First-principles data

compound & symmetry & case & functional & remark & result \\
\hline
low-density a-InGaZnO4 (ρ = 5.53 g/cm³) & - & O atom (neighbours Ga at 1.82 Å (which has 4 O), In at 2.04 Å (5 O), In at 2.26 Å (4 O); 3.21 Å from the defect) at an O vacancy (charge 0; the missing O was bonded to 2 In and 1 Ga; nearest metals In at 1.9 Å, In at 2.0 Å, Ga at 2.9 Å, Zn at 3.9 Å and Zn at 4.0 Å) & r²SCAN with a full core hole & such values missed their lab check; a learned potential made the glass & O K-edge XAS onset shift vs. the same atom in the defect-free structure -0.29 eV; centre-of-gravity shift of the O K-edge absorption spectrum with respect to the same atom in the defect-free cell -0.03 eV \\
wurtzite AlN & P63mc & Zr on Al's site next to a vacancy of Al, charge -1, spin 1/2, about C1 symmetry, nucleus: Al with 4 N at 1.87 to 1.89 Å, 1.87 Å from the atom with the most spin & PBEsol on HSE06 geometries & - & net spin within the atom's Voronoi cell 0.004 electrons \\